Mo substituting for Si at the coincidence interface of tetragonal WSi2(110) with Ti-terminated TiN(111), one solute atom per 0.71 nm², matched at 4:9 surface cells, rotated by 0.2°, TiN strained by 1.2% and 0.4% / r2SCAN meta-GGA (remark: not checked against measurements; an idealized interface, with no sites tried inside the TiN) / energy of the solute at its most stable segregation site minus that on a substitutional site in bulk WSi$_{2}$: -2.44 eV
Mg-for-W substitution at the (112)[1$\bar{1}$0] symmetric tilt grain boundary in WSi$_{2}$ with the C11b structure, solute coverage of one atom per 0.82 nm² / DFT (PBEsol) (remark: not checked against measurements) / energy of the solute at its most stable segregation site minus that on a substitutional site in bulk WSi$_{2}$: -1.20 eV